Calculated properties

Within r²SCAN, F at the asymmetric 52.2° grain boundary (3 -4 0)/(2 -11 10) (Σ75) in bcc Mo (lowest arrangement found, 5.37 solute atoms per nm²) (remark: the solute changed the boundary's structure; a lower structure may exist) is found to have a smallest distance between an fluorine atom and any molybdenum atom of 2.05 Å, an average Bader partial charge on solute fluorine atoms of -0.75 e and a mean Voronoi volume of the fluorine solutes of 12.9 Å^3.